Simulation summary

DFT-r2SCAN gives LaSiH [Cmcm] (remark: without scattering by electrons; metallic, and in good metals electrons carry most of the heat; the lattice part leaves out scattering by electrons, so may be too high) a lattice thermal conductivity along a at 300 K by the Boltzmann equation in r2SCAN of 15.73 W/(m K), a lattice thermal conductivity along b at 300 K by the Boltzmann equation in r2SCAN of 10.95 W/(m K), a lattice thermal conductivity along c at 300 K by the Boltzmann equation in r2SCAN of 20.33 W/(m K), a mean lattice thermal conductivity with one isotope of each element at 300 K by the Boltzmann equation in r2SCAN of 15.78 W/(m K) and a lattice thermal conductivity in its best direction at 300 K by the Boltzmann equation in r2SCAN of 20.33 W/(m K). r2SCAN+rVV10 predicts that RbPSe3 [P3121] has a lattice thermal conductivity along a at 300 K by the Boltzmann equation in r2SCAN of 0.25 W/(m K), a lattice thermal conductivity along b at 300 K by the Boltzmann equation in r2SCAN of 0.25 W/(m K), a lattice thermal conductivity along c at 300 K by the Boltzmann equation in r2SCAN of 0.40 W/(m K), a free path beyond which half of the heat is carried at 300 K by the Boltzmann equation in r2SCAN of 5.5 nm, a mean lattice thermal conductivity with one isotope of each element at 300 K by the Boltzmann equation in r2SCAN of 0.30 W/(m K) and a share of the heat-carrying phonons' scattering that is by four-phonon collisions at 300 K by the Boltzmann equation in r2SCAN of 24.1 %. DFT-r2SCAN predicts that lutetium carbodiimide [R3̄c] has a lattice thermal conductivity along a at 300 K by the Boltzmann equation in r2SCAN of 2.81 W/(m K), a lattice thermal conductivity along b at 300 K by the Boltzmann equation in r2SCAN of 2.81 W/(m K), a lattice thermal conductivity along c at 300 K by the Boltzmann equation in r2SCAN of 4.65 W/(m K), a free path beyond which half of the heat is carried at 300 K by the Boltzmann equation in r2SCAN of 19.0 nm, a mean lattice thermal conductivity with one isotope of each element at 300 K by the Boltzmann equation in r2SCAN of 3.42 W/(m K) and a share of the heat-carrying phonons' scattering that is by four-phonon collisions at 300 K by the Boltzmann equation in r2SCAN of 36.8 %. DFT-r2SCAN gives In₂AlP₃ [I4̄m2] a lattice thermal conductivity along a at 300 K by the Boltzmann equation in r2SCAN of 38.30 W/(m K), a lattice thermal conductivity along b at 300 K by the Boltzmann equation in r2SCAN of 38.30 W/(m K), a lattice thermal conductivity along c at 300 K by the Boltzmann equation in r2SCAN of 26.49 W/(m K), a free path beyond which half of the heat is carried at 300 K by the Boltzmann equation in r2SCAN of 536.2 nm, a mean lattice thermal conductivity with one isotope of each element at 300 K by the Boltzmann equation in r2SCAN of 34.46 W/(m K) and a share of the heat-carrying phonons' scattering that is by four-phonon collisions at 300 K by the Boltzmann equation in r2SCAN of 10.9 %. DFT-r2SCAN gives chalcopyrite copper aluminum diselenide [I4̄2d] a lattice thermal conductivity along a at 300 K by the Boltzmann equation in r2SCAN of 5.54 W/(m K), a lattice thermal conductivity along b at 300 K by the Boltzmann equation in r2SCAN of 5.54 W/(m K), a lattice thermal conductivity along c at 300 K by the Boltzmann equation in r2SCAN of 6.12 W/(m K), a free path beyond which half of the heat is carried at 300 K by the Boltzmann equation in r2SCAN of 145.0 nm, a mean lattice thermal conductivity with one isotope of each element at 300 K by the Boltzmann equation in r2SCAN of 5.78 W/(m K) and a share of the heat-carrying phonons' scattering that is by four-phonon collisions at 300 K by the Boltzmann equation in r2SCAN of 14.4 %. DFT-r2SCAN predicts that Zn₄SeS₃ [P4̄3m] has a lattice thermal conductivity along a at 300 K by the Boltzmann equation in r2SCAN of 21.05 W/(m K), a lattice thermal conductivity along b at 300 K by the Boltzmann equation in r2SCAN of 21.05 W/(m K), a lattice thermal conductivity along c at 300 K by the Boltzmann equation in r2SCAN of 21.05 W/(m K), a free path beyond which half of the heat is carried at 300 K by the Boltzmann equation in r2SCAN of 323.2 nm, a mean lattice thermal conductivity with one isotope of each element at 300 K by the Boltzmann equation in r2SCAN of 22.33 W/(m K) and a share of the heat-carrying phonons' scattering that is by four-phonon collisions at 300 K by the Boltzmann equation in r2SCAN of 15.0 %. DFT-r2SCAN predicts that calcium metagermanate [C2/c] has a lattice thermal conductivity along a at 300 K by the Boltzmann equation in r2SCAN of 4.64 W/(m K), a lattice thermal conductivity along b at 300 K by the Boltzmann equation in r2SCAN of 3.74 W/(m K), a lattice thermal conductivity along c at 300 K by the Boltzmann equation in r2SCAN of 6.18 W/(m K), a free path beyond which half of the heat is carried at 300 K by the Boltzmann equation in r2SCAN of 18.5 nm, a mean lattice thermal conductivity with one isotope of each element at 300 K by the Boltzmann equation in r2SCAN of 4.96 W/(m K) and a share of the heat-carrying phonons' scattering that is by four-phonon collisions at 300 K by the Boltzmann equation in r2SCAN of 8.4 %. DFT-r2SCAN gives calcium orthostannate [Pbam] a lattice thermal conductivity along a at 300 K by the Boltzmann equation in r2SCAN of 8.68 W/(m K), a lattice thermal conductivity along b at 300 K by the Boltzmann equation in r2SCAN of 8.77 W/(m K), a lattice thermal conductivity along c at 300 K by the Boltzmann equation in r2SCAN of 16.96 W/(m K), a free path beyond which half of the heat is carried at 300 K by the Boltzmann equation in r2SCAN of 33.5 nm, a mean lattice thermal conductivity with one isotope of each element at 300 K by the Boltzmann equation in r2SCAN of 11.66 W/(m K) and a share of the heat-carrying phonons' scattering that is by four-phonon collisions at 300 K by the Boltzmann equation in r2SCAN of 5.5 %.